First-principles data

YPdAuIn (F-43m), neutral gold-on-palladium antisite (Au_Pd), 32-atom simulation cell, with respect to the elemental phases; MACE-MPA-0 (machine-learned potential); formation energy: 0.15 eV
KSrRhH6 (F-43m), neutral rhodium vacancy (V_Rh), 36-atom simulation cell, with respect to the elemental phases; GGA-PBEsol; formation energy: 4.41 eV
In2Ga2AlAs5 (I-4m2), neutral gallium vacancy (V_Ga), 30-atom simulation cell, with respect to the elemental phases; r2SCAN+D4; formation energy: 3.94 eV
Ba3In2O5Se (P4/mmm), neutral barium vacancy (V_Ba) (12-fold site), 33-atom simulation cell, with respect to the elemental phases; vdW-DF3-opt2 (remark: doubtful: it includes the strain energy of another functional's geometry); formation energy: 7.72 eV
NiAgAl3 (R3m), neutral nickel vacancy (V_Ni), 35-atom simulation cell, with respect to the elemental phases; HSE (remark: doubtful: it includes the strain energy of another functional's geometry); formation energy: 0.88 eV
YIn2SnSe4 (P2/m), neutral Sn-on-In antisite (site 1 of 2), 32-atom cell, from the pure elements; r²SCAN; formation energy: 0.07 eV
BaMgAu2Ga (I-4m2), neutral gold vacancy (V_Au), 25-atom simulation cell, with respect to the elemental phases; HSE (remark: doubtful: it includes the strain energy of another functional's geometry); formation energy: 1.38 eV
SrCa2Zn2Ga2 (R-3m), neutral zinc vacancy (V_Zn), 28-atom simulation cell, with respect to the elemental phases; PET-MAD-S 1.6 (machine-learned potential); formation energy: 1.12 eV
YbNiC2 (Amm2), neutral C vacancy, 32-atom cell, from the pure elements; r²SCAN (remark: doubtful: it includes the strain energy of another functional's geometry); formation energy: 2.42 eV
Hf2TaS5Te (P3m1), neutral hafnium-on-tantalum antisite (Hf_Ta), 36-atom simulation cell, with respect to the elemental phases; vdW-DF3-opt1 (remark: doubtful: it includes the strain energy of another functional's geometry); formation energy: -1.88 eV
B8N3P4As (Pmm2), neutral boron-on-arsenic antisite (B_As), 64-atom simulation cell, with respect to the elemental phases; r²SCAN; formation energy: 0.21 eV
Ti3Nb3Ir2 (R32), neutral iridium-on-titanium antisite (Ir_Ti), 32-atom simulation cell, with respect to the elemental phases; r²SCAN; formation energy: -0.30 eV
NbW2MoS8 (Pmm2), neutral sulfur-on-tungsten antisite (S_W) (site 1 of 2), 24-atom simulation cell, with respect to the elemental phases; HSE06+D3(BJ) (remark: doubtful: it includes the strain energy of another functional's geometry); formation energy: 5.91 eV
Cu7Al (Fm-3m), neutral copper-on-aluminum antisite (Cu_Al), 32-atom host supercell, Cu-rich regime; HSE (remark: doubtful: it includes the strain energy of another functional's geometry); formation energy: 0.15 eV
Al2TaNbO8 (Cm), neutral oxygen vacancy (V_O) (site 7 of 8), 36-atom simulation cell, with respect to the elemental phases; HSE; formation energy: 6.74 eV
Y2IrNiAl (Imm2), neutral nickel vacancy (V_Ni), 30-atom simulation cell, with respect to the elemental phases; MACE-MPA-0 (machine-learned potential); formation energy: 1.80 eV
NiAu5Cu6 (Cmmm), neutral gold vacancy (V_Au) (site 3 of 3), 36-atom simulation cell, with respect to the elemental phases; MACE-MPA-0 (machine-learned potential); formation energy: 0.88 eV
Sc2AgGa (Fm-3m), neutral scandium-on-gallium antisite (Sc_Ga), 32-atom simulation cell, with respect to the elemental phases; N12 (remark: doubtful: it includes the strain energy of another functional's geometry); formation energy: 2.97 eV
Ti2CoNiSi2 (Pmc2_1), neutral nickel-on-titanium antisite (Ni_Ti) (next to 4 Co, 2 Ni and 5 Si), 24-atom simulation cell, with respect to the elemental phases; PET-OMat-S (machine-learned potential); formation energy: 1.62 eV
YTaO4 (Pmn21), neutral Y-on-Ta antisite, 24-atom cell, from the pure elements; mBEEF (remark: doubtful: it includes the strain energy of another functional's geometry); formation energy: 1.58 eV
Hf2NbTe6, neutral tellurium vacancy (V_Te) (next to 3 Hf) in a sheet, 27-atom simulation cell, with respect to the elemental phases; r²SCAN; formation energy: 2.31 eV
NaSr2Ta3O9 (P-3m1), neutral tantalum vacancy (V_Ta) (site 1 of 2), 30-atom simulation cell, with respect to the elemental phases; GGA-PBEsol; formation energy: 5.74 eV
W3Mo2GeSi9 (Fmm2), neutral molybdenum vacancy (V_Mo), 45-atom simulation cell, with respect to the elemental phases; GGA-PBEsol; formation energy: 3.59 eV
Ru3Pt4NiAl4 (Cm), neutral platinum-on-aluminum antisite (Pt_Al) (next to 4 Pt and 3 Ru), 36-atom simulation cell, with respect to the elemental phases; GGA-PBEsol; formation energy: 1.52 eV